Simulation summary

With HSE06, we obtain for arsenic substituting for tin in hexagonal Si1 Sn3 Zr5 (P6₃/mcm) (1 of 12 replaced) a density of states within about 0.4 eV of the Fermi level of 0.429 states/eV per atom.